DFT results

* rhombohedral Ba2SrW2O9 (barium strontium tungsten oxide) in R-3m: BLYP calculated band gap 2.45 eV
* orthorhombic Ga3AlP2Sb2 in Cmm2: r²SCAN50 calculated band gap 2.90 eV
* TiGeSi in P4/mmm, on the lattice of WGeSi: HISS+SOC calculated band gap 0.00 eV
* trigonal W3MoS2Se6 in P3m1: LDA calculated band gap 0.54 eV